Computed values

Q: What does AMSET (on r2SCAN's bands) give for ruarsite (RuAsS) in P21/c, #14 (wavelength: 355, thickness: 2000, diameter: 50, bias: 3, gap: HSE06, bands: semilocal)?
A: The μn (photodiode) is 57.7 cm2/V·s and the mobility μp of holes in the photodiode material is 60.5 cm2/V·s.